LDA run on wz-AlN:Ca,Ti with 25% Ca and 25% Ti as percentages of all cation sites, fully relaxed, single Al₂₄Ca₁₂Ti₁₂N₄₈ SQS (remark: the same calculation in r2SCAN+rVV10 missed its lab check) finished: k_t² = 15.8 %
HSE run on In-doped wurtzite GaN with In on 33.3% of cation sites, fully relaxed, single Ga₃₂In₁₆N₄₈ SQS (remark: not checked against measurements) finished: k_t² = 2.5 %